formula; space group; system; functional; remark; result
borosilicate glass (4 B : 15 Si) with a single Ru interstitial; -; in charge state 0, mean value across supercells; r²SCAN; the glass is a bond-switching model; "Ru Bader charge, initial configuration of migration 0.42 e; total magnetisation at the starting point of the migration path 2 μB; nearest-neighbor distance of Ru in the initial state of migration 2.12 angstrom; distortion energy of the amorphous matrix in the initial state of migration 1.31 eV"
free-standing (0001)-cut membrane of corundum-structured Ga2O3 (R-3c) comprising 6 cationic layers; -; clean slab, indexed to a 5.0 × 5.0 × 13.4 Å bulk cell; r2SCAN+rVV10; not checked against measurements; "mean bond length of surface oxygen with 3 cation neighbours 1.89 angstrom; average net atomic charge (Bader) of surface oxygen with 3 cation neighbors -1.26 e"
an isolated pair of neutral Be and Sb atoms; -; lowest electronic state found, spin-unrestricted; scalar-relativistic Hartree-Fock; unlike r2SCAN's; "N↑ − N↓ at 1.8 Å separation 3; N↑ − N↓ at 2 Å separation 3"
first-formed intermediate in the aqueous reaction of HF2⁻ with the SiGe model cluster SiH(GeH3)(SiH3)-GeH3 that breaks the silicon–germanium bond; -; "3 further explicit waters, etchant at 1 mol/L, associative path; at this point: adduct"; B3LYP-D4/C-PCM; -; "interatomic distance r(Si-Ge) for the bond to the departing group 2.572 angstrom; d(Si–F) of the new bond 1.859 angstrom; angle between the newly formed bond and the leaving-group bond 176 deg"
gaseous S(OH)(OiPr); -; name: hydroxo(isopropoxo)sulfur; ωB97M-V without VV10//ωB97X-D3(BJ); not checked against measurements; mean static electronic polarizability volume α′ 10.4 Å3
SiC; P63mc; stacking fault (2,3) on (0001), 6H polytype, Zhdanov numbers counted towards the Si face, repeated every 43 Å; TASK on r2SCAN geometries; not checked against measurements; "calculated band gap reduction 0.021 eV; ΔE_VBM (E_VBM minus that of the perfect crystal) 0.004 eV; conduction band minimum relative to that of the pristine bulk -0.017 eV"
gaseous GaH2(OiPr); -; name: dihydrido(isopropoxo)gallium; ωB97X-D3(BJ); -; ZPE correction 3.056 eV
cubic TaC; Fm-3m; N interstitial (N_i), P_N2 = 1 bar, solid solution only, compounds not considered; r²SCAN; not checked against measurements; "base-10 logarithm of the solid solubility of nitrogen at 100 °C in atoms per matrix atom -57.2; base-10 logarithm of the solid solubility of nitrogen at 400 °C in atoms per matrix atom -33.6; base-10 logarithm of the solid solubility of nitrogen at 800 °C in atoms per matrix atom -22.6"
zinc-blende GeSi; -; Ta atom occupying a Ge lattice site (Ta_Ge), ordered structure, charge state -1, 2 unpaired electrons, free-carrier scattering neglected, defect concentration 1 × 10²⁰ cm⁻³; r2SCAN + T-matrix and Boltzmann transport; "this method missed its lab check on dopants that give free carriers; leaves out scattering by the defect's spin or reorientation; the real, disordered material conducts heat much less well"; "mean inverse phonon lifetime at 0.5 THz from the defect mass difference alone 0.023 ns⁻¹; mean inverse phonon lifetime at 1 THz from the defect mass difference alone 0.47 ns⁻¹; mean inverse phonon lifetime at 1.5 THz from the defect mass difference alone 4.2 ns⁻¹; mean inverse phonon lifetime at 2 THz from the defect mass difference alone 48 ns⁻¹; mean inverse phonon lifetime at 3 THz from the defect mass difference alone 56 ns⁻¹; mean inverse phonon lifetime at 4 THz from the defect mass difference alone 35 ns⁻¹"
amorphous multicomponent oxide with In, Ga and Zn cations in a mole ratio of 3:1:2; -; "O atom (bonded to 2 In, 1 Ga and 1 Zn; 2.34 Å from the defect) at an O vacancy holding one H (charge +1; as H on metal; the missing O was bonded to 2 In, 1 Ga and 1 Zn; nearest metals Zn at 2.0 Å, In at 2.1 Å, Ga at 2.3 Å, In at 2.5 Å and Zn at 3.2 Å)"; LAK on r2SCAN geometries; "such values missed their lab check; a learned potential made the glass"; oxygen-17 quadrupolar coupling C_Q 2.19 MHz
the reaction SiHI2* → SiI2* + H* on Si-terminated CoSi2(111); -; -; rev-vdW-DF2; this method missed its lab check; activation energy from the adsorbed reactant 0.33 eV
Al(C2H5)Cl2···Al(C2H5)2Cl product complex formed by gas-phase ligand exchange between AlCl3 and Al(C2H5)3; -; spin singlet; ωB97M-V//ωB97X-D3(BJ); not checked against measurements; H(298 K) − ΣH(free reactants, 298 K) -168.0 kJ mol⁻¹
combined attack of HF(aq) and H3O⁺(aq) that cleaves the Si–N bond in silicon nitride modeled as the cluster Si(NHSiH3)3-NH2; -; reactants plus 3 explicit H2O, preformed etchant complex conc. 1 M, associative mechanism; ωB97M-V/C-PCM//B3LYP-D4; this method missed its lab check; Gibbs free energy of the product complex relative to the separated reactants at 25 °C -116.1 kJ mol⁻¹
isolated neutral Sb–Te diatomic system; -; lowest-energy state found, with respect to the isolated atoms; scalar-relativistic LDA; not checked against measurements; "interaction energy at a separation of 1.4 Å 55.67 eV; interaction energy at a separation of 1.5 Å 36.72 eV; interaction energy at a separation of 1.6 Å 23.64 eV; interaction energy at a separation of 1.8 Å 8.119 eV; interaction energy at a separation of 2 Å 0.661 eV; interaction energy at a separation of 2.2 Å -2.641 eV"
Sb in place of one Ni atom 1.7 Å below the Ni/Si-terminated NiSi(111) surface; -; axes b < a < c, Sb relaxes off the site; r2SCAN+rVV10 on rescaled rev-vdW-DF2 geometries; "the same calculation in rev-vdW-DF2 missed its lab check on pure metals; a host atom moved far off its site; metastable, as the impurity lies over 1 eV lower away from the site"; formation energy of substitutional Sb on the Ni site relative to SbH3(g) − 3/2 H2(g) and ferromagnetic Ni(s) 1.59 eV
gas-phase dissociation ZrMeCl → ZrMe + Cl; -; -; B2GP-PLYP-D3(BJ)//ωB97X-D3(BJ); "not checked against measurements; a ground state's spin is unsure; spin-contaminated"; bond dissociation energy at 0 K 5.26 eV